compound & symmetry & theory & remark & alloy formation enthalpy from the Pm-3m parent compounds Mg3CTe and Mg3SiTe [meV per atom] \\
\hline
cubic Mg6SiCTe2 & Fm-3m, no. 225 & r2SCAN & doubtful: the cell and its end members may not have kept one structure & -28.15 \\